* Ba-doped SrTiO<sub>3</sub> perovskite (3 Ba replacing Sr per 4 f.u.), lowest-energy config. found, stress = 0, SG Pm, pseudocubic a ≤ b ≤ c, single domain, 0 K, const. strain: r2SCAN+rVV10 with PBEsol's Born charges and ε∞ (remark: this method missed its lab check; a lower form of the perovskite cell exists; seems to include a switch that may be irreversible; the cell is polar, so this may be a frozen ferroelectric's response; omits the quantum motion that keeps real SrTiO3 non-polar) dielectric constant along a between fields of ±1 MV/cm 268, electric-field-induced polarisation at 1 MV/cm along the stiffer of the ±a directions 5.30 μC cm⁻², energy storage density (ESD) at 1 MV/cm in the stiffer of the ±a directions 2.48 J/cm³, dielectric polarisation induced along a by a 1 MV cm⁻¹ field in the higher-permittivity sense 41.91 μC cm⁻², W<sub>st</sub> (1 MV/cm, E ∥ a, softer sense) 4.10 J/cm³
* amorphous InGaZnO4 (cooled at 270 K/ps), O atom (bonded to 1 In, 2 Ga and 1 Zn at 1.88 to 2.34 Å), defect-free, quenched sample 5: LAK on r2SCAN geometries (remark: such values missed their lab check; a learned potential made the glass) ¹⁷O quadrupole coupling constant (C_Q) -2.88 MHz
* gas-phase dissociation BCl2(acac)⁺ → BCl(acac)⁺ + Cl, acac: acetylacetonato: ωB97M-V//ωB97X-D3(BJ) (remark: not checked against measurements) E<sub>diss</sub> at 0 K 0.22 eV
* ruthenium aluminide (Pm-3m, no. 221), free-standing (110) slab, 2.95 nm thick,, 14 atomic layers thick, top surface covered by an ordered nitrogen overlayer at 7.9 atoms nm⁻², T = 300 K, current ∥ [1-10]: DFT-r2SCAN (remark: not checked against measurements; magnetic here, unlike the bulk, perhaps spuriously; functionals differ widely on its moments) width-normalized ballistic conductance 29.5 G₀/nm, area-specific ballistic conductance G<sub>bal</sub>/A 0.773 ×10¹⁵ S/m², area-normalized ballistic conductance relative to bulk 0.568, (σ/τ)/(σ/τ)_bulk at equal constant τ 0.416, percentage of ballistic conductance carried by majority-spin electrons 50 %, ballistic conductance ratio G/G<sub>clean</sub> (same crystallographic direction) 0.838
* near-interfacial (V_O + NH) defect in a-SiO<sub>2</sub>/a-InGaZnO<sub>4</sub> heterostructure model 2, in the amorphous SiO<sub>2</sub>, 5.7 Å away from interface 2: DFT-r2SCAN (remark: one site in one model; not checked against measurements) free-radical NH binding energy (positive for binding), total charge 0 unchanged 7.15 eV, binding energy with respect to a gas-phase NH radical (positive when bound) for E<sub>F</sub> at the valence band edge of amorphous InGaZnO<sub>4</sub> 3.65 eV, binding energy of NH relative to the free radical (Fermi energy at the centre of the band gap of amorphous InGaZnO<sub>4</sub>, positive if favourable) 5.16 eV, BE w.r.t. free NH radical (E<sub>F</sub> at amorphous InGaZnO<sub>4</sub> CB minimum, positive = bound) 6.67 eV
* a-Al<sub>2</sub>O<sub>3</sub> with a surface OH coverage of 7.2 per nm², reaction MoCl5 → MoCl4* + Cl* at a full inhibitor layer of trichloro(propyl)silane (bound by Si(nPr)Cl3 + H* → SiC3H7Cl2* + HCl; 2.7 per nm²), lateral cell area: 1.11 nm²: optB88-vdW//r2SCAN+rVV10 (remark: not checked against measurements; from a constrained structure, not a true saddle; one patch of a glass that a learned potential made; the slab has a lower form) ΔE‡ relative to the separated reactants 0.47 eV, transition-state energy relative to the adsorbed state 1.54 eV, ΔE<sub>TS</sub> = E<sub>TS</sub>(with inhibitor) − E<sub>TS</sub>(without inhibitor), best site on each surface 2.05 eV
* SiCl<sub>3</sub>(ads) on Si-terminated MoSi<sub>2</sub>(112), tetragonal phase: RPBE//rev-vdW-DF2 (remark: the same calculation in rev-vdW-DF2 missed its lab check; some starts fell apart, so it may be short-lived) E<sub>form</sub> (ref. HCl(g), SiH<sub>4</sub>(g), H<sub>2</sub>(g)) -2.63 eV
* thermal atomic layer deposition of NiAl from Ni(CO)<sub>4</sub> followed by Al(C<sub>2</sub>H<sub>5</sub>)<sub>3</sub> on the mixed Al/Ni-terminated NiAl(110) surface, doses: 10 Pa for 2 s then 100 Pa for 10 s, with 5 s purges: a mean-field microkinetic model on RPBE//rev-vdW-DF2 (worse than guessing on published processes) (remark: this model missed its lab check; growth from the precursor alone may be false; the model has no sink for the precursor's carbon, so any that stays limits growth; no growth of NiAl; that may be false, as this functional puts deposition too far uphill) net Al growth per cycle at 100 °C 0.00 atoms/nm², net Ni growth per cycle at 100 °C 0.00 atoms/nm², net Al growth per cycle at 200 °C 0.00 atoms/nm², net Ni growth per cycle at 200 °C 0.00 atoms/nm², net Al growth per cycle at 300 °C 0.00 atoms/nm², net Ni growth per cycle at 300 °C 0.00 atoms/nm²
* a-SiO<sub>2</sub> with a surface OH coverage of 4.1 per nm², (1-ethyl-1,4-cyclohexadiene)(ethylbenzene)ruthenium adsorbed, lateral cell area: 1.45 nm²: transition-state theory on optB88-vdW//r2SCAN+rVV10 (remark: not checked against measurements; one patch of a glass that a learned potential made; the reference surface relaxed to a lower form; the slab has a lower form) activation energy for molecular desorption from the Arrhenius equation at 250 °C 1.40 eV, log10 of the first-order rate constant for molecular desorption in s⁻¹ at 150 °C 2.0, log10 of the first-order rate constant for molecular desorption in s⁻¹ at 250 °C 5.2, log10 of the first-order rate constant for molecular desorption in s⁻¹ at 350 °C 7.4, log10 of the first-order rate constant for molecular desorption in s⁻¹ at 450 °C 8.9
* adsorbate-free Mo(110) against non-crystalline Si<sub>3</sub>N<sub>4</sub> with 4.3 NH<sub>2</sub> and 4.3 NH per square nanometre, initial uptake of tricarbonyl(cycloheptatriene)molybdenum after the inhibitor bis(dimethylamino)dimethylsilane (100 Pa; a full layer wherever it stays), precursor partial pressure 10 Pa: transition-state theory on optB88-vdW//r2SCAN+rVV10 (no better than guessing on published processes) (remark: r2SCAN+rVV10 missed its lab check on sticking probabilities; first steps on ideal surfaces, not a film's selectivity; one patch of a glass that a learned potential made; the slab has a lower form; this approach missed its lab check on selectivity; uptake on Mo(110) is rough) decadic logarithm of the uptake rate ratio r(Mo(110))/r(Si<sub>3</sub>N<sub>4</sub>) at 150 °C 2.4, decadic logarithm of the uptake rate ratio r(Mo(110))/r(Si<sub>3</sub>N<sub>4</sub>) at 250 °C 1.6, decadic logarithm of the uptake rate ratio r(Mo(110))/r(Si<sub>3</sub>N<sub>4</sub>) at 350 °C 1.1
* Si at the Σ19 (116)[1-10] symmetric tilt grain boundary in bcc Mo, substituting for Mo, 3.27 solute atoms per nm²: PBEsol + Landauer transport (remark: the same calculation in r2SCAN missed its lab check on pure metals' clean boundaries; may not be converged; the boundary changed form in its last relaxation) segregation-induced change in GB specific resistance 0.114 fΩ m², areal resistance 0.933 fΩ m², average electron reflection coefficient 54.3 %, Landauer conductance per unit area 0.5820 ×10¹⁵ S/m²
* clean (0001) surface of ruthenium, etch step NF3(g) → F (on 2 Ru) + 2 F (each on 3 Ru) + N (on 1 Ru) (NF3 breaking its N-F bond), lateral cell area of 1.01 nm²: rev-vdW-DF2//r2SCAN+rVV10 (remark: not checked against measurements) intrinsic barrier from the adsorbed state -0.02 eV, saddle-point energy relative to the separated reactants -0.48 eV, reverse activation energy 6.16 eV, largest cumulative energy rise between any state and a later one on the reaction pathway 0.00 eV